DFT results

* orthorhombic tungsten hemicarbide: RPBE//rev-vdW-DF2 (remark: not checked against measurements) harmonic formation enthalpy at 298 K -0.030 eV/atom
* SiH2(NHtBu)2 adsorbed on bare rutile SnO2(110), coverage 0.58 per nm², reacted: split into SiC8H21N2 (on O) and H (on O), 1 Si-H and 1 N-H bonds opened and 1 N-H bond formed: RPBE-D3//r2SCAN+rVV10 (remark: not checked against measurements; electrons probably enter the slab's conduction band, so it's sensitive to the cell and method; depends on the slab's thickness; other products may be lower) reactive adsorption energy relative to the gas-phase molecule (negative = exothermic) -4.26 eV